At the r2SCAN with HSE06's shift level, a-Al₀.₈Zr₀.₂O₁.₆ (remark: a learned potential made the glass) shows a calculated Tauc-plot optical bandgap of 5.56 eV and a real part of the refractive index at 633 nm of 1.802.

At the r2SCAN+rVV10 level, a-Zr₀.₇₆Hf₀.₁₅Al₀.₀₉O₁.₉₅₅ (remark: a learned potential made the glass) shows a density of 5.942 g cm⁻³, a modulus of elasticity in tension of 134 GPa, an average coordination number of the cations of 6.42, an average bond length d_avg of 2.111 angstrom and a formation energy per atom of -3.63 eV/atom.

According to r2SCAN+rVV10, a-Zn₀.₆₆Ga₀.₁₇Ge₀.₁₇O₁.₂₅₅ (remark: a learned potential made the glass) has a density of 5.332 g cm⁻³, a modulus of elasticity in tension of 91.0 GPa, an average coordination number of the cations of 4.31, an average bond length d_avg of 1.937 angstrom and a formation energy per atom of -1.69 eV/atom.

According to r2SCAN with HSE06's shift, amorphous In43Zn30Ge14Sn13 oxide (remark: a learned potential made the glass) has a real part of the refractive index at 633 nm of 2.044.

According to r2SCAN with HSE06's shift, a-SiAlOxNy (Si:Al = 72:28, O:N = 80:20) (remark: a learned potential made the glass) has a calculated Tauc-plot optical bandgap of 5.99 eV and a real part of the refractive index at 633 nm of 1.636.

At the r2SCAN with HSE06's shift level, a-SiCaYOxNy (Si:Ca:Y = 60:32:8, O:N = 53:47) (remark: a learned potential made the glass) shows a calculated Tauc-plot optical bandgap of 4.77 eV and a real part of the refractive index at 633 nm of 1.857.

At the r2SCAN+D3 level, amorphous Sb23As17S38.4Se21.6 (remark: a learned potential made the glass) shows a formation energy per atom of -0.142 eV/atom.

According to r2SCAN with HSE06's shift, a-Zr₀.₆Si₀.₂₇Sr₀.₁₃O₁.₈₇ (remark: a learned potential made the glass) has a calculated Tauc-plot optical bandgap of 5.44 eV and a real part of the refractive index at 633 nm of 1.955.

At the DFT-r2SCAN level, a-AlHfSiOxNy (Al:Hf:Si = 83:10:7, O:N = 61:39) (remark: a learned potential made the glass) shows an ε_s of 10.8.

According to DFT-r2SCAN, a-SiAlOxNy (Si:Al = 93:7, O:N = 52:48) (remark: a learned potential made the glass) has an ε_s of 6.08.

According to DFT-r2SCAN, a-Nb₀.₇₉Ti₀.₂₁O₂.₃₉₅ (remark: a learned potential made the glass) has an ε_s of 26.1.

According to r2SCAN with HSE06's shift, a-In₀.₇₃Ge₀.₁₄Al₀.₁₃O₁.₅₇ (remark: a learned potential made the glass) has a real part of the refractive index at 633 nm of 2.027.